According to transition-state theory on r²SCAN+rVV10, (tert-butyl)phosphine adsorbed on model SiOCH: methylated a-SiO2, 2.8 Si-CH3 nm⁻², 1.4 OH nm⁻² (1.45 nm² periodic slab model) (remark: not checked against measurements; one patch of a glass that a learned potential made; the slab may have a lower form) has an activation energy for molecular desorption from the Arrhenius equation at 250 °C of 0.54 eV, a log10 of the pre-exponential factor for molecular desorption in s⁻¹ at 250 °C of 16.6, a 150 °C rate constant for desorption as the intact molecule, as log10(k/s⁻¹) of 10.2, a 250 °C rate constant for desorption as the intact molecule, as log10(k/s⁻¹) of 11.4, a 350 °C rate constant for desorption as the intact molecule, as log10(k/s⁻¹) of 12.2 and a 450 °C rate constant for desorption as the intact molecule, as log10(k/s⁻¹) of 12.8.